First-principles data

| formula | case | functional | remark | ¹⁷O NMR quadrupolar coupling parameter C_Q [MHz] |
|---|---|---|---|---|
| amorphous InGaZnO4 (cooled at 3 K/ps) | O atom (bonded to 2 In and 2 Zn; 3.64 Å from the defect) at interstitial H (charge -1; as H on metal; nearest metals In at 1.9 Å, In at 2.0 Å, Ga at 2.7 Å, Ga at 2.8 Å and Zn at 3.0 Å) | HSE06 on r²SCAN geometries | such values missed their lab check; a learned potential made the glass; usually not the lowest form at this charge | 3.98 |